Simulation summary

* Ca5Pd2 (#15), relaxed using the r2SCAN functional, b the shortest axis and a the longest: LAK + Boltzmann transport with a constant mean free path (remark: the same calculation in r2SCAN missed its lab check) low-field ordinary Hall constant at 295 K, averaged over field directions (positive if hole-like) -3.99 ×10⁻¹⁰ m³/C
* Li2PdGa (#216), after r2SCAN structural relaxation: LAK + Boltzmann transport with a constant relaxation time (remark: the same calculation in r2SCAN missed its lab check on Hall coefficients for a constant mean free path; the mean Hall coefficient's sign depends on the scattering that is assumed) ordinary RH at 295 K (low-field limit, negative if electron-like) 0.485 ×10⁻¹⁰ m³/C
* LuPd2Ge (Pnma), r2SCAN structure, axes c < b < a: PBEsol + Boltzmann transport with a constant relaxation time (remark: the same calculation in r2SCAN missed its lab check on Hall coefficients for a constant mean free path) initial slope dρ_H/dB of the ordinary Hall resistivity for B ∥ a at 295 K (negative if electron-like) -10.7 ×10⁻¹⁰ m³/C, ordinary Hall coefficient R0 at 295 K in a weak field parallel to b (negative for electron-like carriers) -5.25 ×10⁻¹⁰ m³/C, initial slope dρ_H/dB of the ordinary Hall resistivity at 295 K for B ∥ c (negative if electron-like) -6.58 ×10⁻¹⁰ m³/C, low-field ordinary Hall constant at 295 K, averaged over field directions (positive if hole-like) -7.51 ×10⁻¹⁰ m³/C
* Y2Ni2In (P4/mbm), r2SCAN structure: HSE06 + Boltzmann transport with a constant relaxation time (remark: the same calculation in r2SCAN missed its lab check on Hall coefficients for a constant mean free path; a component's sign depends on the scattering that is assumed) initial slope dρ_H/dB of the ordinary Hall resistivity for B ∥ a at 295 K (negative if electron-like) -1.44 ×10⁻¹⁰ m³/C, initial slope dρ_H/dB of the ordinary Hall resistivity at 295 K for B ∥ c (negative if electron-like) -0.764 ×10⁻¹⁰ m³/C, low-field ordinary Hall constant at 295 K, averaged over field directions (positive if hole-like) -1.22 ×10⁻¹⁰ m³/C